Simulation summary

Within HSE06 on r2SCAN geometries, a hydroxyl's O at interstitial H (charge +1) in amorphous In-Zn-O with In:Zn = 1:1 (remark: such values missed their lab check; a learned potential made the glass; some sites aren't minima in HSE06; some sites include a lasting rearrangement of the glass) is found to have a mean abs(C_Q) of ¹⁷O over 28 sites of 4.77 MHz, a ¹⁷O C_Q magnitude (min of 28 sites) of 2.03 MHz, a highest absolute value of C_Q(¹⁷O) across 28 sites of 6.94 MHz, a standard deviation (1σ) of the magnitude of the ¹⁷O quadrupolar coupling constant C_Q over 28 sites of 1.13 MHz, a 9-site mean of the magnitude of C_Q = eQV_zz/h for O-17 bound to 2 In and 1 Zn of 4.50 MHz and an average of abs(C_Q) for oxygen-17 over the 8 sites where it is bound to 3 In of 4.78 MHz.

The O atom (of those within 4 Å) whose 1s level changes most at an O vacancy (charge +2) in amorphous Ga-Zn-O with Ga:Zn = 2:1 was studied in r2SCAN (remark: such values missed their lab check; a learned potential made the glass; some sites include a lasting rearrangement of the glass), where its mean abs(C_Q) of ¹⁷O over 34 sites equals 4.98 MHz, its ¹⁷O C_Q magnitude (min of 34 sites) equals 2.27 MHz, its highest absolute value of C_Q(¹⁷O) across 34 sites equals 7.31 MHz, its standard deviation (1σ) of the magnitude of the ¹⁷O quadrupolar coupling constant C_Q over 34 sites equals 1.28 MHz, its 14-site mean of the magnitude of C_Q = eQV_zz/h for O-17 bound to 2 Ga and 1 Zn equals 5.30 MHz and its 3-site mean of the magnitude of C_Q = eQV_zz/h for O-17 bound to 2 Ga and 2 Zn equals 2.62 MHz.

Within r2SCAN, a hydroxyl's O at two interstitial H from a split H2 (charge 0) in amorphous In-Zn-O with In:Zn = 2:1 (remark: such values missed their lab check; a learned potential made the glass) is found to have a mean abs(C_Q) of ¹⁷O over 4 sites of 4.22 MHz, a ¹⁷O C_Q magnitude (min of 4 sites) of 2.58 MHz, a highest absolute value of C_Q(¹⁷O) across 4 sites of 5.22 MHz and a standard deviation (1σ) of the magnitude of the ¹⁷O quadrupolar coupling constant C_Q over 4 sites of 1.19 MHz.

The O atom (of those within 4 Å) whose 1s level changes most at an O vacancy holding one H (charge -1; with two electrons trapped on metals) in amorphous In-Zn-O with In:Zn = 5:1 was studied in HSE06 on r2SCAN geometries (remark: such values missed their lab check; a learned potential made the glass; most sites may ionize in a larger cell; some sites aren't minima in HSE06; most sites are probably less stable than at charge +1), where its mean abs(C_Q) of ¹⁷O over 13 sites equals 3.26 MHz, its ¹⁷O C_Q magnitude (min of 13 sites) equals 0.89 MHz, its highest absolute value of C_Q(¹⁷O) across 13 sites equals 5.73 MHz, its standard deviation (1σ) of the magnitude of the ¹⁷O quadrupolar coupling constant C_Q over 13 sites equals 1.28 MHz, its average of abs(C_Q) for oxygen-17 over the 4 sites where it is bound to 3 In equals 4.11 MHz and its average of abs(C_Q) for oxygen-17 over the 7 sites where it is bound to 4 In equals 2.73 MHz.

A hydroxyl's O at an O vacancy holding two H (charge +2) in glassy Ga2O3 was studied in HSE06 on r2SCAN geometries (remark: such values missed their lab check; a learned potential made the glass), where its mean abs(C_Q) of ¹⁷O over 8 sites equals 6.20 MHz, its ¹⁷O C_Q magnitude (min of 8 sites) equals 4.85 MHz, its highest absolute value of C_Q(¹⁷O) across 8 sites equals 8.02 MHz and its standard deviation (1σ) of the magnitude of the ¹⁷O quadrupolar coupling constant C_Q over 8 sites equals 1.21 MHz.

A hydroxyl's O at interstitial H (charge +1) in amorphous In-Ga-Zn oxide (In:Ga:Zn = 3:2:1) was studied in HSE06 on r2SCAN geometries (remark: such values missed their lab check; a learned potential made the glass; some sites include a lasting rearrangement of the glass), where its 8-site mean of the magnitude of C_Q = eQV_zz/h for O-17 bound to 2 In and 1 Ga equals 5.18 MHz, its 4-site mean of the magnitude of C_Q = eQV_zz/h for O-17 bound to 2 In and 1 Zn equals 5.16 MHz and its 5-site mean of the magnitude of C_Q = eQV_zz/h for O-17 bound to 1 In and 1 Ga equals 6.03 MHz.

A hydroxyl's O at interstitial H (charge +1) in amorphous mixed oxide of indium, gallium and zinc in the atomic proportions 2:1:2 was studied in HSE06 on r2SCAN geometries (remark: such values missed their lab check; a learned potential made the glass; some sites aren't minima in HSE06; some sites include a lasting rearrangement of the glass), where its 6-site mean of the magnitude of C_Q = eQV_zz/h for O-17 bound to 2 In and 1 Zn equals 4.53 MHz, its 4-site mean of the magnitude of C_Q = eQV_zz/h for O-17 bound to 1 In and 1 Zn equals 5.64 MHz and its 4-site mean of the magnitude of C_Q = eQV_zz/h for O-17 bound to 1 In and 2 Zn equals 5.75 MHz.

Within HSE06 on r2SCAN geometries, a hydroxyl's O at interstitial H (charge -1; with two electrons trapped on metals) in amorphous mixed oxide of indium, gallium and zinc in the atomic proportions 1:1:4 (remark: such values missed their lab check; a learned potential made the glass; most sites may ionize in a larger cell; some sites aren't minima in HSE06; some sites include a lasting rearrangement of the glass; most sites are probably less stable than at charge +1) is found to have a 4-site mean of the magnitude of C_Q = eQV_zz/h for O-17 bound to 1 In and 2 Zn of 5.35 MHz and an average of abs(C_Q) for oxygen-17 over the 7 sites where it is bound to 3 Zn of 4.93 MHz.